Computed values

Formula, Space group, Case, Method, Result
MoO3-II, -, "Si dopant on an O site (Si_O) (site 3 of 3), 1 of 24 replaced", BEEF-vdW, calculated gap between the highest occupied and lowest unoccupied levels 0.000 eV
Ti2Hf3S4Se6, -, "neutral Hf on the Ti site (Hf_Ti) (next to 4 S and 2 Se) in a sheet, supercell size: 30 atoms", PBEsol, calculated gap between the highest occupied and lowest unoccupied levels 0.028 eV
InTiHf2N, #123, -, HSE06, calculated gap between the highest occupied and lowest unoccupied levels 0.000 eV
hexagonal Gd2O3, #164, "N dopant on an O site (N_O) (6-fold site), 1 of 18 replaced", HISS, calculated gap between the highest occupied and lowest unoccupied levels 3.149 eV; total magnetic moment per cell 85 μB; max. atomic spin moment m_s 6.920 μB
Cs6Na3Ir3O2Cl16, P1, middle pair, LDA, calculated gap between the highest occupied and lowest unoccupied levels 0.000 eV
MoCs2Cl4I2, #139, -, LC-ωPBE, calculated gap between the highest occupied and lowest unoccupied levels 6.777 eV; max. atomic spin moment m_s 1.586 μB
AlGa2In3As6, #6, "Sn dopant on an As site (Sn_As) (site 4 of 6), 1 of 24 replaced", LDA, calculated gap between the highest occupied and lowest unoccupied levels 0.000 eV
Al2In4N5P, #156, -, PBEsol, calculated gap between the highest occupied and lowest unoccupied levels 0.000 eV